## MgZn2Te3 (Imm2), (100) surface, 10.9 Å film
HSE06@PBE results
calculated lowest direct bandgap: 2.761 eV

## cristobalite-type GeO$_2$(100) surface (P4$_1$2$_1$2), 10.0 Å film
DFT-PBE results
calculated lowest direct bandgap: 2.756 eV
measured: bulk GeO2 (rutile, P42/mnm): band gap = 4.68 eV

## orthorhombic GeO$_4$Ti(010) surface (Cmmm), 13.0 Å film
HSEsol results
calculated lowest direct bandgap: 2.833 eV

## orthorhombic AsIn$_3$PSb(100) surface (Imm2), 10.9 Å film
DFT-HSE06 results
calculated lowest direct bandgap: 1.191 eV